[r2SCAN] Bi2Ba5P (space group P-1, no. 2), Se-for-P substitution, 1-in-4 replacement: density of states within about 0.4 eV of the Fermi level = 0.602 states/eV per atom
[PET-OMat-S (machine-learned potential)] Ir2Mg4GeSi (space group P-6m2, no. 187): volume = 17.3 Å³ per atom
[HSEsol] Zn4HgTe5 (space group I-4m2, no. 119): calculated smallest direct gap = 1.432 eV
[AM05] MoN (space group P6_3/mmc, no. 194): density of states within about 0.4 eV of the Fermi level = 0.423 states/eV per atom
[HSE06] LiSb3O4Cl2 (space group Amm2, no. 38): energy of formation = -1.35 eV per atom
[LDA] SnIrZr (space group Pnma, no. 62): density of states within about 0.4 eV of the Fermi level = 0.519 states/eV per atom
[r2SCAN+SOC] AlZn2PtY4 (space group R-3m, no. 166): density of states within about 0.2 eV of the Fermi level = 0.482 states/eV per atom
[SevenNet-l3i5 (machine-learned potential)] BaNi3Ga2 (space group P-1) (remark: doubtful): energy of formation = -0.33 eV per atom
[optB86b-vdW] SnNiBa (0 0 1) (space group P2_13, no. 198), 13.7 Å slab: density of states within about 0.2 eV of the Fermi level = 0.520 states/eV per atom
[HSE06] Pt2S3Se, Cl-for-S substitution (site 3 of 3) in a sheet, 1-in-18 replacement (remark: doubtful: it includes the strain energy of another functional's geometry): substitution energy = 1.14 eV
[r2SCAN] AuCsC2 (1 1 0) (space group P4/mmm, no. 123), 16.7 Å slab: calculated smallest direct gap = 1.908 eV
[PBEsol] Ti6Co5Cu (space group Immm): net moment = 0.24 μB per atom
[HISS] In5Cu3Ni2 (space group Cm, no. 8): calculated band gap = 0.00 eV
[PBEsol] Ga2GeO5 (space group Pnnm, no. 58), Sn-for-Ga substitution (6-fold site), 1-in-8 replacement: substitution energy = 1.96 eV
[HSE06] Cd2OS (0 1 0) (space group Cm, no. 8), 7.7 Å slab: calculated band gap = 2.22 eV
[PBEsol] Cu4ZrS4 (space group I-42m), (001) surface, 5.3 Å film: calculated band gap = 1.20 eV